CoCuGaAs (Pmn21) | DFT (r2SCAN) | volume 13.8 Å³ per atom